r2SCAN run on Ge2Th3 in P4/mbm finished: crystallographic density Dx = 10.50 g/cm3, E_hull (compound itself excluded from the hull) = -4 meV atom⁻¹, crystal binding energy relative to isolated atoms = 5.87 eV/atom, DOS at EF = 0.83 per eV per atom; vs observed: density 10.48 g/cm³ (tetragonal)